Compound, Space group, Case, Method, Remark, Result
"InGaZnO4 (amorphous, low density, 5.53 g/cm³)", -, "Ga atom (bonded to 4 O at 1.84 to 1.87 Å) (the higher in coupling of 2 such), defect-free quenched configuration #4", r2SCAN with semicore states, "such values missed their lab check; a learned potential made the glass; the sign means little, as η is near 1", gallium-71 quadrupolar coupling C_Q -11.5 MHz
HfO2 with an amorphous structure, -, "reaction Hf-O + H2 → Hf-H + H-O of one molecule with one Hf-O bond, representative scissile bond of 2.2 Å, attacked Hf center 8-fold coordinated by O, departing O 3-fold by Hf, angled 103° and 144° from that bond", PBE0-D3(BJ) on r2SCAN+rVV10 geometries, a learned potential made the glass, calculated Γ-point band gap of the cell before the molecule is introduced 6.33 eV; calculated zone-centre energy gap of the cell before the neighbouring molecule reacts 6.35 eV
a shorted capacitor of wurtzite AlN (0001) between SrO-ended SrIrO3(001) electrodes, -, "8 cation planes thick, cubic perovskite SrIrO3 strained to fit the film, abrupt single-domain model", spin-polarized r2SCAN+rVV10 on geometries relaxed without spin, "the same calculation in r2SCAN+rVV10 missed its lab check; an electrode reconstructed; carriers spilled into the film in r2SCAN+rVV10, so barriers and fields reflect a pinned band edge, not the interface; includes any change in the interface's bonding", ΔΦB for electrons (P away from electrode − P toward electrode) 3.02 eV
CH2CH adsorbed on N/Ti-terminated TiN(100), -, -, rev-vdW-DF2, -, minimum bond length from adsorbed-species carbon to surface titanium 2.16 Å; longest C–H bond in the adsorbed species 1.11 Å; internal C-C bond length of the adsorbate 1.34 Å
bare TiN(100) compared with a-Si3N4 terminated by 4.3 NH2 and 4.3 NH groups per nm², -, "initial uptake of tricarbonyl(trimethylenemethane)ruthenium after the inhibitor HCOOH (100 Pa; a full layer wherever it stays), P_prec = 10 Pa", transition-state theory on optB88-vdW//r2SCAN+rVV10 (no better than guessing on published processes), "r2SCAN+rVV10 missed its lab check on sticking probabilities; first steps on ideal surfaces, not a film's selectivity; one patch of a glass that a learned potential made; the limits are for a further step that takes 1 s or no time; the slab has a lower form; this approach missed its lab check on selectivity; uptake on Si3N4 is rough; uptake on TiN(100) is rough", lower bound on log₁₀(r_TiN(100)/r_Si3N4) at 150 °C -12.5; lower bound on log₁₀(r_TiN(100)/r_Si3N4) at 250 °C -10.1; lower bound on log₁₀(r_TiN(100)/r_Si3N4) at 350 °C -8.5; upper end of the estimated range of log10 of the TiN(100)-to-Si3N4 uptake rate ratio at 150 °C -4.1; upper end of the estimated range of log10 of the TiN(100)-to-Si3N4 uptake rate ratio at 250 °C -1.9; upper end of the estimated range of log10 of the TiN(100)-to-Si3N4 uptake rate ratio at 350 °C -1.5
clean tungsten (110) surface, -, "inhibitor layer of butylphosphonic acid (bound by BuPO3H2 → PC4H10O3* + ½ H2), cell footprint 1.48 nm²", rev-vdW-DF2//r2SCAN+rVV10, r2SCAN+rVV10 missed its lab check on layers' densities and losses; its electronic state is in doubt, reaction energy per additional molecule on increasing the coverage from 4.7 to 5.4 nm⁻² -2.09 eV; reaction energy per additional molecule on increasing the coverage from 5.4 to 6.1 nm⁻² 0.38 eV
gas-phase dissociative ionization e⁻ + AlCl2(NMe2) → AlCl2 + NMe2⁺ + 2 e⁻, -, -, B2GP-PLYP-D3(BJ)//ωB97X-D3(BJ), "not checked against measurements; a ground state's spin is unsure; the ion is taken intact, though it has a lower isomer", thermochemical threshold at 0 K 12.82 eV
"first transition state for Si-O bond breaking in aqueous etching of SiO2 (cluster model Si(OH)3-OSiH3, H2O attack assisted by H3PO4)", -, "3 further explicit waters, etchant at 1 mol/L, associative path; at this point: Si-O forms", B3LYP-D4/C-PCM, -, "d(Si–O) for the bond to the leaving group 1.683 Å; absolute value of the imaginary frequency 110 cm-1; length of the forming Si–O bond 2.232 Å; ∠(forming bond, bond to LG) 178 °"
Mo(110) with a terrace Cl density of 0.9 per nm², -, "etch step *MoCl + *Cl → MoCl2(g) (the Mo is an adatom, and takes Cl from the terrace), simulation cell with a 1.12 nm² cross-section parallel to the surface", RPBE//r2SCAN+rVV10, not checked against measurements; the initial surface has a lower form; the open-shell product is less sure, reaction energy including product desorption 4.14 eV
"clean Ge(001)-2×1, strained by −3.0% in its plane", -, "reaction Ge2H6(g) → GeH3* + GeH3* (dissociative adsorption; the two halves go to facing atoms of two dimer rows) at whichever two nearby dimer atoms give the lowest path (bare Ge and bare Ge), 2.41 nm² cell", transition-state theory on RPBE//r2SCAN+rVV10, r2SCAN+rVV10 missed its lab check on barriers, "common logarithm of the barrier-crossing frequency per free site, in s⁻¹, from the gas at 1 Torr and 300 °C -8.4; common logarithm of the barrier-crossing frequency per free site, in s⁻¹, from the gas at 1 Torr and 400 °C -6.9; common logarithm of the barrier-crossing frequency per free site, in s⁻¹, from the gas at 1 Torr and 500 °C -5.8"
"alpha-cristobalite SiO2 (101) surface, single silanol coverage 4.9 /nm²", -, "reaction O-H* + SiMe3Cl → O-SiMe2Cl* + CH4 (first ligand exchange), cell cross-section 1.63 nm² parallel to the surface", transition-state theory on r2SCAN+rVV10, this method missed its lab check on barriers; a lower path may exist; other bonds change too, "common logarithm of the barrier-crossing frequency per free site, in s⁻¹, from the gas at 1 Torr and 100 °C -17.6; common logarithm of the barrier-crossing frequency per free site, in s⁻¹, from the gas at 1 Torr and 200 °C -13.8; common logarithm of the barrier-crossing frequency per free site, in s⁻¹, from the gas at 1 Torr and 300 °C -11.3; common logarithm of the barrier-crossing frequency per free site, in s⁻¹, from the gas at 1 Torr and 400 °C -9.5; log10 of the rate constant in s⁻¹ from the adsorbed state at 100 °C -12.4; log10 of the rate constant in s⁻¹ from the adsorbed state at 200 °C -7.3"
"TiN(111), with a full layer of F in the places of the next N versus amorphous SiO2 with 4.1 OH per nm²", -, "initial uptake of Mo(CO)6 with no inhibitor, P_prec = 10 Pa", transition-state theory on rev-vdW-DF2//r2SCAN+rVV10 (no better than guessing on published processes), "this method missed its lab check on sticking probabilities; first steps on ideal surfaces, not a film's selectivity; one patch of a glass that a learned potential made; the slab has a lower form; this approach missed its lab check on selectivity; uptake on F-covered TiN may be too low", log10 of the uptake rate on F-covered TiN over that on SiO2 (150 °C) -7.7; log10 of the uptake rate on F-covered TiN over that on SiO2 (250 °C) -5.9; log10 of the uptake rate on F-covered TiN over that on SiO2 (350 °C) -4.7
the gas-phase dissociative ionization e⁻ + Ru(OMe) → Ru⁺ + OCH3 + 2 e⁻, -, -, r2SCAN-D4//ωB97X-D3(BJ), not checked against measurements; an atom's spin-orbit lowering may be too small, thermochemical threshold at 0 K 10.32 eV
an O vacancy holding two H in amorphous In-Zn oxide (In:Zn = 1:5), -, "Fermi level at the conduction band minimum, against ½O2 and ½H2", HSE06, a learned potential made the glass; not checked against measurements, "formation energy standard deviation among defect sites, charge +2 0.42 eV; formation energy standard deviation among defect sites, charge 0 0.36 eV"
clean (100) surface of silicon with p(2×2) ordering of buckled dimers, -, "Si atom (in SiH3; bonded to 3 H, and to Si of the surface) of reacted SiH3(NEt2) (split into SiH3 (on Si) and C4H10N (on Si)), 0.85 nm⁻² coverage", HSE06 ΔSCF on r2SCAN+rVV10 geometries, not checked against measurements; other products may be lower, core-level Si 2p3/2 binding-energy shift (relative to Si bonded to 3 H and N in gaseous SiH3(NEt2)) -1.60 eV
beta-Si3N4, P63/m, "Bi on Si's site, net spin 0 μB at charge +1 and 1 μB at charge 0", r2SCAN, one charge is never the lowest (negative U); such energies were too low in their lab check, "vertical photoluminescence energy for electron capture at charge +1 2.72 eV; vertical optical ionization energy, electron to the conduction band, initial charge state 0 4.32 eV; classical (Franck-Condon) emission energy for radiative hole capture at charge 0 0.67 eV; vertical absorption energy for exciting a valence band electron to the defect at charge +1 2.26 eV"